Computed values

Q: What does PET-MAD-S 1.6 (machine-learned potential) give for Mg3RuPd2InGa2 in Amm2?
A: The average volume per atom is 16.8 Å³/atom.